DFT results

Pb2SnTiO6 in R3m / HSE06 (remark: doubtful: the step to a band edge, which was taken from another method's bands, may not hold here) / calculated direct band gap: 4.329 eV
Al3Ga5N8 in P3m1 / PBEsol / calculated direct band gap: 2.454 eV
Zn4CdMgO6 in Cm, -2.4% uniaxial strain along [010] / HSE06@PBE / calculated direct band gap: 2.301 eV
SnGeO4 in P-421m / r²SCAN+rVV10 / calculated direct band gap: 1.631 eV